Computed values

Q: What does PBEsol give for MgCd5Se3Te3 (P3m1) (under uniaxial strain of +1% in the [0001] direction) (remark: doubtful: the gap is so narrow that the bands may be inverted)?
A: The hole mass (harmonic mean over directions) is 0.171 m_e.

Q: What does PBEsol+D3(BJ) give for Mg2SSe (R-3m) (under biaxial strain of +2.4% in the (11-20) plane, other dimensions fixed)?
A: The hole mass (harmonic mean over directions) is 0.388 m_e, the energy relative to the unstrained cell is 11.41 meV/atom and the mean in-plane stress, positive in tension is 3.926 GPa.